Computed values

| compound | space group | theory | computed E_g^SOC [eV] |
|---|---|---|---|
| Pt2Ir2Co3 | C2/m, monoclinic | r²SCAN | 0.00 |
| TaP3 | Imm2, orthorhombic | r²SCAN | 0.00 |
| AuSbTe4 | C2/m | HSE06 | 0.00 |
| Au5MgSr12 | Immm, orthorhombic | r²SCAN | 0.00 |
| Au2Lu | I4/mmm, tetragonal | r²SCAN | 0.00 |
| Al2Pt6Ca3 | Im-3m, cubic | r²SCAN | 0.00 |
| WTi | P4/nmm, tetragonal | r²SCAN | 0.00 |
| PuCuTlSe2S | P21/m, monoclinic | r2SCAN+rVV10 | 0.00 |